First-principles data

* amorphous B0.6Hf0.4O1.03N0.44 on 4H-SiC: r2SCAN (remark: a learned potential made the glass) gate dielectric density 5.275 g/cc, ion-clamped dielectric constant of the insulator 3.510
* a-Zr0.8Be0.2O1.8/GaN: r2SCAN (remark: a learned potential made the glass) gate dielectric density 5.064 g/cc, ion-clamped dielectric constant of the insulator 4.366
* a-SiO2/InGaAs2: r2SCAN (remark: a learned potential made the glass; this method failed its lab check) gate dielectric density 2.308 g/cc, ion-clamped dielectric constant of the insulator 2.179
* a-Mg0.7Sc0.3O1.15/monolayer WSe2: r2SCAN (remark: a learned potential made the glass; this method failed its lab check) gate dielectric density 3.198 g/cc, ion-clamped dielectric constant of the insulator 3.325
* amorphous Mg0.6Sc0.4O0.87N0.22 on GaN: r2SCAN (remark: a learned potential made the glass) gate dielectric density 3.226 g/cc, ion-clamped dielectric constant of the insulator 3.947
* a-B0.6Zn0.4O0.79N0.34/Si: r2SCAN (remark: a learned potential made the glass; this method failed its lab check) gate dielectric density 3.165 g/cc, ion-clamped dielectric constant of the insulator 2.971
* a-Ho0.8Sn0.2O1.6/4H-SiC: r2SCAN (remark: a learned potential made the glass) gate dielectric density 8.237 g/cc, ion-clamped dielectric constant of the insulator 3.878
* a-Ga0.6Ti0.4O1.7/monolayer WSe2: r2SCAN (remark: a learned potential made the glass; this method failed its lab check) gate dielectric density 4.125 g/cc, ion-clamped dielectric constant of the insulator 3.747
* amorphous Ba0.7B0.3O1.15 on 4H-SiC: r2SCAN (remark: a learned potential made the glass) gate dielectric density 4.617 g/cc, ion-clamped dielectric constant of the insulator 3.064
* amorphous Tm0.9La0.1O1.5 on Ga2AsSb: r2SCAN (remark: a learned potential made the glass; this method failed its lab check) gate dielectric density 8.716 g/cc, ion-clamped dielectric constant of the insulator 3.818
* a-Zr0.6Ca0.4O1.6/GaN: r2SCAN (remark: a learned potential made the glass) gate dielectric density 4.273 g/cc, ion-clamped dielectric constant of the insulator 3.805
* a-ErO0.91N0.39/monolayer MoSe2: r2SCAN (remark: a learned potential made the glass; this method failed its lab check) gate dielectric density 8.731 g/cc, ion-clamped dielectric constant of the insulator 4.545
* a-La0.8Zn0.2O1.4/GaN: r2SCAN (remark: a learned potential made the glass) gate dielectric density 5.989 g/cc, ion-clamped dielectric constant of the insulator 4.160
* amorphous Sc0.6Zr0.4O1.7 on monolayer MoS2: r2SCAN (remark: a learned potential made the glass; this method failed its lab check) gate dielectric density 4.376 g/cc, ion-clamped dielectric constant of the insulator 4.329
* a-Ta2O5/monolayer WS2: r2SCAN (remark: a learned potential made the glass; this method failed its lab check) gate dielectric density 6.855 g/cc, ion-clamped dielectric constant of the insulator 3.909
* a-Zn0.6Sc0.4O1.2/SiGe3: r2SCAN (remark: a learned potential made the glass; this method failed its lab check) gate dielectric density 4.674 g/cc, ion-clamped dielectric constant of the insulator 4.078
* a-Y2Zr2O7/4H-SiC: r2SCAN (remark: a learned potential made the glass) gate dielectric density 5.109 g/cc, ion-clamped dielectric constant of the insulator 4.062
* a-AlErO3/monolayer MoTe2: r2SCAN (remark: a learned potential made the glass; this method failed its lab check) gate dielectric density 6.207 g/cc, ion-clamped dielectric constant of the insulator 3.231
* a-Lu2O3/Si: r2SCAN (remark: a learned potential made the glass; this method failed its lab check) gate dielectric density 9.266 g/cc, ion-clamped dielectric constant of the insulator 3.665
* a-ZrO2/Ga2AsP: r2SCAN (remark: a learned potential made the glass; this method failed its lab check) gate dielectric density 5.262 g/cc, ion-clamped dielectric constant of the insulator 4.525
* a-Si0.6Sr0.4O0.97N0.42/InGaSb2: r2SCAN (remark: a learned potential made the glass; this method failed its lab check) gate dielectric density 3.364 g/cc, ion-clamped dielectric constant of the insulator 2.892
* a-Lu0.6Zr0.4O1.7/GaN: r2SCAN (remark: a learned potential made the glass) gate dielectric density 7.552 g/cc, ion-clamped dielectric constant of the insulator 3.973
* a-Zr0.6Zn0.4O1.6/Si: r2SCAN (remark: a learned potential made the glass; this method failed its lab check) gate dielectric density 5.439 g/cc, ion-clamped dielectric constant of the insulator 4.397
* a-Hf0.6Mg0.4O1.6/4H-SiC: r2SCAN (remark: a learned potential made the glass) gate dielectric density 7.271 g/cc, ion-clamped dielectric constant of the insulator 3.674
* a-Si0.9Hf0.1O2/InGaP2: r2SCAN (remark: a learned potential made the glass; this method failed its lab check) gate dielectric density 2.778 g/cc, ion-clamped dielectric constant of the insulator 2.253
* amorphous B0.7Hf0.3O1N0.43 on monolayer MoS2: r2SCAN (remark: a learned potential made the glass; this method failed its lab check) gate dielectric density 4.388 g/cc, ion-clamped dielectric constant of the insulator 3.113
* a-Si2Tb2O7/monolayer WSe2: r2SCAN (remark: a learned potential made the glass; this method failed its lab check) gate dielectric density 5.251 g/cc, ion-clamped dielectric constant of the insulator 2.980
* amorphous Sr0.5Ti0.5O0.91N0.39 on GaN: r2SCAN (remark: a learned potential made the glass) gate dielectric density 3.935 g/cc, ion-clamped dielectric constant of the insulator 4.196
* a-Lu2O3/monolayer WSe2: r2SCAN (remark: a learned potential made the glass; this method failed its lab check) gate dielectric density 9.266 g/cc, ion-clamped dielectric constant of the insulator 3.665
* a-Si0.9Mg0.1O1.9/Si: r2SCAN (remark: a learned potential made the glass; this method failed its lab check) gate dielectric density 2.335 g/cc, ion-clamped dielectric constant of the insulator 2.215
* a-Ta0.7Ti0.3O2.35/4H-SiC: r2SCAN (remark: a learned potential made the glass) gate dielectric density 5.950 g/cc, ion-clamped dielectric constant of the insulator 4.179
* a-LuO1.29N0.14/monolayer MoS2: r2SCAN (remark: a learned potential made the glass; this method failed its lab check) gate dielectric density 9.462 g/cc, ion-clamped dielectric constant of the insulator 3.978